Calculated properties

With r²SCAN, we obtain for interstitial N at the Σ5 (310)[001] symmetric tilt grain boundary in fcc Cu (one N atom per 0.20 nm² of boundary, pulled along its normal at 0 K with the lateral lattice held, 40-site bicrystal 3.6 Å across at its narrowest with boundaries 12 Å apart, strain counted from the clean bicrystal's length, tension positive) a normal stress under 15.75% tensile strain of 12.0 GPa.
Calculations on interstitial B at the Σ9 (221)[1-10] symmetric tilt grain boundary in CsCl-type NiAl (1 B atom per 0.25 nm² of GB, loaded normal to the GB at 0 K, lateral dimensions fixed, 56-site bicrystal, minimum width 4.0 Å, GB spacing 14 Å, strain relative to the clean bicrystal length, tension positive) with RPBE (remark: a lower structure of the boundary may exist; not fully relaxed; a rearranged structure's, as it has already given way in part) yield a normal stress under 27% tensile strain of 11.3 GPa.
With r²SCAN, we obtain for Ga substituting for Al at the Σ7 (321)[1̄11] symmetric tilt grain boundary in fcc Al (1 Ga atom per 0.30 nm² of GB, loaded normal to the GB at 0 K, lateral dimensions fixed, 52-site bicrystal, minimum width 4.9 Å, GB spacing 14 Å, strain relative to the clean bicrystal length, tension positive) a normal stress under 18% tensile strain of 8.9 GPa, a normal stress under 18.75% tensile strain of 9.1 GPa, a normal stress under 19.5% tensile strain of 6.5 GPa, a normal stress under 21% tensile strain of 6.8 GPa and a normal stress under 24% tensile strain of 7.7 GPa.
With GGA-PBEsol, we obtain for a perfect crystal of fluorite NiSi2 (pulled normal to (111) at 0 K with the lateral lattice held and no shear, in its smallest cell, which allows no slip, tension positive) a normal stress under 48% tensile strain of 29.7 GPa.
With GGA-PBEsol, we obtain for the (103)[010] symmetric tilt grain boundary in C11b MoSi2 (uniaxial strain along the GB normal at 0 K with no lateral strain, 36-site bicrystal supercell, shortest dimension 3.2 Å, 12 Å between GBs, E_cut = 450 eV, zero strain at the clean bicrystal length, positive in tension) a normal stress under 0% tensile strain of -0.7 GPa, a normal stress under 3% tensile strain of 11.7 GPa, a normal stress under 6% tensile strain of 21.0 GPa, a normal stress under 9% tensile strain of 27.2 GPa, a normal stress under 12% tensile strain of 31.8 GPa and a normal stress under 13.5% tensile strain of 33.5 GPa.
Calculations on a perfect crystal of CsCl-type RhAl (pulled normal to (111) at 0 K with the lateral lattice held and no shear, in its smallest cell, which allows no slip, tension positive) with r²SCAN yield a normal stress under 30% tensile strain of 31.0 GPa, a normal stress under 33% tensile strain of 30.5 GPa and a normal stress under 36% tensile strain of 30.0 GPa.
Calculations on K substituting for Au at the Σ7 (321)[1̄11] symmetric tilt grain boundary in fcc Au (1 K atom per 0.32 nm² of GB, loaded normal to the GB at 0 K, lateral dimensions fixed, 44-site bicrystal, minimum width 5.1 Å, GB spacing 12 Å, strain relative to the clean bicrystal length, tension positive) with GGA-PBEsol yield a normal stress under 0% tensile strain of -4.3 GPa, a normal stress under 3% tensile strain of 1.1 GPa and a normal stress under 6% tensile strain of 2.5 GPa.
With GGA-PBEsol, we obtain for interstitial N at the Σ5 (310)[001] symmetric tilt grain boundary in bcc Mo (1 N atom per 0.31 nm² of GB, loaded normal to the GB at 0 K, lateral dimensions fixed, 52-site bicrystal, minimum width 5.2 Å, GB spacing 13 Å, strain relative to the clean bicrystal length, tension positive) (remark: a rearranged structure's, as it has already given way in part) a normal stress under 9% tensile strain of 22.6 GPa, a normal stress under 12% tensile strain of 28.6 GPa, a normal stress under 12.75% tensile strain of 29.4 GPa and a normal stress under 13.5% tensile strain of 24.1 GPa.
Calculations on the Σ3 (111)[11̄0] symmetric tilt grain boundary in CsCl-type RuAl (uniaxial strain along the GB normal at 0 K with no lateral strain, 28-site bicrystal supercell, shortest dimension 4.2 Å, 12 Å between GBs, E_cut = 450 eV, zero strain at the clean bicrystal length, positive in tension) with GGA-PBEsol yield a normal stress under 18% tensile strain of 29.5 GPa and a normal stress under 18.75% tensile strain of 29.6 GPa.
Calculations on Ni substituting for W at the Σ9 (114)[1-10] symmetric tilt grain boundary in bcc W (1 Ni atom per 0.21 nm² of GB, loaded normal to the GB at 0 K, lateral dimensions fixed, 34-site bicrystal, minimum width 4.5 Å, GB spacing 13 Å, strain relative to the clean bicrystal length, tension positive) with RPBE (remark: not fully relaxed) yield a normal stress under 18% tensile strain of 14.5 GPa.